| Crystal | Case | Functional | Remark | Ground-state partial charge on Ir from Bader analysis [e] | Final-state partial charge on Ir from Bader analysis, including the charge of the core hole [e] | Highest minus lowest initial-state Ir 4f7/2 core-level shift (CLS) among like atoms [eV] |
|---|---|---|---|---|---|---|
| O-covered Ir(111) (0.25 ML, fcc sites, 2×2) | surface Ir atom (bonded to 9 Ir, and to C and Mo of the adsorbate; 1.0 Å below the adsorbate-free surface's top heavy atom; one of 3 alike) beside reacted Mo(CO)6 (split into C5MoO5 (on Ir and O) and CO (on Ir)), surface coverage 0.98 nm⁻² | r2SCAN on r2SCAN+rVV10 geometries | other products may be lower | -0.06 | -0.21 | 0.34 |